Simulation summary

| Formula | System | Method | Remark | Binding energy E_b of the oxygen 1s level with respect to the vacuum level of the surface without adsorbates (calibrated to one measured line) [eV] | O 1s relative binding energy (substrate line set to zero) [eV] |
|---|---|---|---|---|---|
| clean monoclinic HfO2(-111) surface | surface O atom (bonded to 2 Hf, and to Si of the adsorbate; 0.1 Å above the adsorbate-free surface's top heavy atom) beside reacted SiMeCl3 (split into CH3Cl2Si (on Hf and O) and Cl (on Hf)), coverage 0.76 per nm² | HSE06 ΔSCF on r2SCAN+rVV10 geometries | its lab check passed, but had no case like this; other products may be lower | 536.88 | 1.40 |
| α-quartz SiO2(0001) with 9.7 geminal silanols per nm² | surface O atom (bonded to H and Si, and to Ga of the adsorbate; donating an H bond to O; 0.1 Å below the adsorbate-free surface's top heavy atom) beside intact adsorbed GaCl3, coverage 0.70 per nm² | HSE06 ΔSCF on r2SCAN+rVV10 geometries | its lab check passed, but had no case like this | 538.97 | 0.99 |